When an O vacancy near the interface of SiO₂ on the (0001) and (000-1) faces of 4H-SiC (3.5 Å into the amorphous SiO2 from interface 1, the Si face, (0001), of 4H-SiC against SiO2, total charge 0, reaction: Si-Si + a free H atom → Si• + H-Si, or a bridge of H) is calculated with HISS (remark: one path at one site in one model; not checked against measurements), the TS energy relative to the neutral site and a gas-phase H atom is 0.42 eV.